With r²SCAN, we obtain for an O atom (bonded to 4 In at 2.14 to 2.27 Å) in a-InGaZnO4 cooled at a rate of 3 × 10¹² K/s (quenched, defect-free, sample ID 1) (remark: such values missed their lab check; a learned potential made the glass; the sign means little, as η is near 1) a quadrupole coupling C_Q of ¹⁷O of -2.51 MHz and a field-gradient asymmetry η of 0.99.